Computed values

## non-crystalline SiO$_2$ with 4.1 surface OH groups per square nanometer, reaction O-H* + Co(iPr-amd)2 → O-Co(iPr-amd)* + HiPr-amd (Co(iPr-amd)2 = bis(N,N'-diisopropylacetamidinato)cobalt), simulation cell cross-section 1.45 nm²
optB88-vdW//r2SCAN+rVV10 results
remark: not checked against measurements; one patch of a glass that a learned potential made; the slab has a lower form
net reaction energy with reactants and products at infinite separation and the surface annealed: -0.57 eV

## clean Cu(111) surface, reaction HfCp(NMe2)3 → C11H22HfN3* + H* (by C-H scission; HfCp(NMe2)3 = (cyclopentadienyl)tris(dimethylamido)hafnium) at a full inhibitor layer of thiophene (bound by thiophene → C4H3S* + ½ H2; 4.7 per nm²), 10 Pa gas pressure, 1.48 nm² cell
transition-state theory on optB88-vdW//r2SCAN+rVV10 results
remark: not checked against measurements; with estimated vibrations
Arrhenius activation energy of the reaction from the adsorbed state at 250 °C: 1.85 eV
base-10 logarithm of the unimolecular rate constant from the adsorbed state in s⁻¹ at 250 °C: -5.1
log10 of the reaction probability at 250 °C: -17.3